Computed values

We ran r2SCAN+rVV10 on the reaction P=O + H2O → P(OH)-OH of one molecule with one P=O bond in BPSG with an atomic ratio B:P:Si = 3:2:14 (modeled as Si28B6P4O75) (at one 1.46 Å bond picked for a low transition state, with the attacked P bonded to 4 O, and the double bond's O to 1 P, with the molecule beside it, before it reacts) (remark: the glass is a bond-switching model) and found that its distance from the attacked P to the double bond's O is 1.46 Å, its distance between the attacked P and the O of the molecule is 2.76 Å, its separation between the incoming molecule's O and the transferred H is 0.99 Å and its distance from the double bond's O to the transferred H is 2.17 Å.